Calculated properties

Task: estimate the DFT-r2SCAN result for CsRbOsO4 (I-4).
Answer: formation energy -1.46 eV per atom

Task: estimate the vdW-DF2 result for Sc3Mn2PdGe3 (Amm2) (remark: not the ground state; doubtful: it includes the strain energy of another functional's geometry).
Answer: formation energy -0.47 eV per atom

Q: What does DFT-PBEsol give for B substituting for N (next to 1 Mo and 5 W) in ZrW2MoN2 (P4mm) (25% B)?
A: The density of electronic states g(E) within roughly 0.4 eV on either side of the Fermi level is 0.655 states/eV per atom.

Q: What does DFT-r2SCAN give for the (11-20) MgPtO3 surface (R3c) (7.7 Å slab)?
A: The γ_surf is 2.10 J/m^2.